DFT results

r2SCAN run on Ca2Pd4Ga3Al [P-4m2] finished: free-carrier plasma frequency = 4.70 eV, Fermi velocity vF (rms) = 5.83 ×10⁵ m/s, product of electrical resistivity ρ and carrier mean free path λ = 13.8 ×10⁻¹⁶ Ω m², minimum plasma frequency = 4.15 eV, highest plasma frequency ωp in any direction = 4.95 eV, resistivity scaling figure of merit ρλ for the best axis = 11.8 ×10⁻¹⁶ Ω m²